r²SCAN+SOC run on Ba3Sn2O7 [I4/mmm], conduction electrons finished: thermopower S with 1e+18 carriers/cm³ at 900 K = -524 uV/K, thermopower S with 1e+19 carriers/cm³ at 900 K = -328 uV/K, thermopower S with 1e+20 carriers/cm³ at 900 K = -150 uV/K
HSE06+SOC run on BaAl4O7 [C2/c], p-type carriers finished: thermopower S with 1e+18 carriers/cm³ at 900 K = 727 uV/K, thermopower S with 1e+19 carriers/cm³ at 900 K = 529 uV/K, thermopower S with 1e+20 carriers/cm³ at 900 K = 329 uV/K, thermopower S with 1e+21 carriers/cm³ at 900 K = 118 uV/K